- LaB<sub>2</sub>C [R-3m], neutral C-on-B antisite defect (C<sub>B</sub>), supercell of 48 atoms: TM DOS within ~0.4 eV of E<sub>F</sub> 0.294 states/eV per atom
- MgPt<sub>3</sub> [Cmmm], Ag replacing Pt (Ag<sub>Pt</sub>) (next to 4 Mg and 8 Pt), Ag doping level: 8.33%: HISS DOS within ~0.4 eV of E<sub>F</sub> 0.436 states/eV per atom
- Ti<sub>6</sub>AlSn [P-3m1]: optB88-vdW DOS within ~0.4 eV of E<sub>F</sub> 1.137 states/eV per atom
- Ba3Sc2BiO9 [P-3m1]: optB88-vdW DOS within ~0.4 eV of E<sub>F</sub> 0.580 states/eV per atom
- Mg<sub>4</sub>YPt<sub>2</sub> [P4<sub>2</sub>/mnm]: hybrid DFT (HSE06) DOS within ~0.4 eV of E<sub>F</sub> 0.442 states/eV per atom
- tantalum disilicide [P3<sub>2</sub>12], W replacing Si (W<sub>Si</sub>), substitution level 1/18: hybrid DFT (HSE06) DOS within ~0.4 eV of E<sub>F</sub> 0.268 states/eV per atom
- NbCo5Al4 [P4/mmm], Ni substituting for Co (site 2 of 3), 1 in 20: DFT (r2SCAN) DOS within ~0.4 eV of E<sub>F</sub> 0.407 states/eV per atom
- Ti<sub>3</sub>VPdSi<sub>3</sub> [Pm], neutral vanadium-on-Pd antisite defect, supercell of 32 atoms: HSEsol DOS within ~0.4 eV of E<sub>F</sub> 0.489 states/eV per atom
- Zr<sub>6</sub>Ru<sub>5</sub>Pd [Immm]: vdW-DF3-opt2 DOS within ~0.4 eV of E<sub>F</sub> 0.600 states/eV per atom
- Zr<sub>2</sub>V<sub>3</sub>Ir [P6<sub>3</sub>/mmc]: r²SCAN+SOC DOS within ~0.4 eV of E<sub>F</sub> 0.938 states/eV per atom
- V<sub>16</sub>SiC<sub>4</sub> [C2/m], neutral vacant vanadium site (Va<sub>V</sub>) (site 3 of 6), supercell of 42 atoms: r²SCAN+D3(BJ)-ATM DOS within ~0.4 eV of E<sub>F</sub> 0.735 states/eV per atom
- CuAl5 [P-6m2], neutral Al vacancy (site 2 of 3), 24-atom cell: DFT (PBEsol) DOS within ~0.4 eV of E<sub>F</sub> 0.403 states/eV per atom
- Ag<sub>12</sub>InSn<sub>3</sub> [P4/mmm], neutral vacant Ag site (Va<sub>Ag</sub>) (site 3 of 5), supercell of 32 atoms: DFT (r2SCAN) DOS within ~0.4 eV of E<sub>F</sub> 0.330 states/eV per atom
- La<sub>2</sub>ZnO<sub>2</sub> [I4/mmm], C replacing O (C<sub>O</sub>), substitution level 1/10: SG4 DOS within ~0.4 eV of E<sub>F</sub> 0.415 states/eV per atom
- MnCo<sub>6</sub>P<sub>4</sub> [P-6m2], Ni replacing Co (Ni<sub>Co</sub>) (11-fold site), Ni doping level: 16.7%: DFT (PBEsol) DOS within ~0.4 eV of E<sub>F</sub> 0.570 states/eV per atom, spin polarization ratio near the Fermi energy -28.73 %, total spin moment per cell 3.694 μ_B, maximum spin magnetic moment on a single atom 3.459 μ_B
- SrEuAu<sub>2</sub>Zn<sub>4</sub>Ge<sub>2</sub> [Amm2]: PBEsol+SOC DOS within ~0.4 eV of E<sub>F</sub> 0.741 states/eV per atom, maximum spin magnetic moment on a single atom 6.448 μ_B, largest absolute orbital contribution to an atom's magnetic moment 0.468 μ_B, energy of mixing ΔE<sub>mix</sub> (reference states: EuAuZn<sub>2</sub>Ge and SrAuZn<sub>2</sub>Ge, both in space group I4mm) 1.207 meV/atom
- Ba<sub>4</sub>BiSe<sub>2</sub> [I4<sub>1</sub>/amd], Zr replacing Ba (Zr<sub>Ba</sub>), substitution level 1/16: TM DOS within ~0.4 eV of E<sub>F</sub> 0.714 states/eV per atom
- Sr<sub>2</sub>Ca<sub>6</sub>IrPd [Fm-3m], neutral interstitial N (N<sub>i</sub>), supercell of 40 atoms: HLE17 DOS within ~0.4 eV of E<sub>F</sub> 0.747 states/eV per atom
- Nb3Ru [Fm-3m], neutral H interstitial, 32-atom cell: MS0 DOS within ~0.4 eV of E<sub>F</sub> 0.559 states/eV per atom
- Rh<sub>5</sub>GaS<sub>8</sub> [F222], neutral interstitial H (H<sub>i</sub>), supercell of 28 atoms: DFT (r2SCAN) DOS within ~0.4 eV of E<sub>F</sub> 0.398 states/eV per atom
- ordered Sn<sub>0.4375</sub>Ge<sub>0.125</sub>Si<sub>0.4375</sub> [P2]: r²SCAN+rVV10 DOS within ~0.4 eV of E<sub>F</sub> 0.037 states/eV per atom
- Sc9Hf6As2N10 [Cm], far pair: hybrid DFT (HSE06) DOS within ~0.4 eV of E<sub>F</sub> 0.253 states/eV per atom
- A15 Nb3Sn [Pm-3n], Pt substituting for Nb, 1 in 24: DFT (PBEsol) DOS within ~0.4 eV of E<sub>F</sub> 0.961 states/eV per atom
- Hf<sub>5</sub>AlSn<sub>2</sub> [C2/c]: hybrid DFT (HSE06) DOS within ~0.4 eV of E<sub>F</sub> 0.613 states/eV per atom